PBEsol run on CrTaO4 in Cmmm, (010) surface, 13.1 Å film finished: mean NN distance = 1.940 Å, height difference between the highest and lowest nuclei in the film = 12.42 Å, shortest interatomic contact = 1.891 Å
PBEsol run on SrMn₂P₂ in P3̄m1, (112̄0) surface, 3.8 Å film finished: mean NN distance = 2.370 Å, height difference between the highest and lowest nuclei in the film = 2.263 Å, shortest interatomic contact = 2.225 Å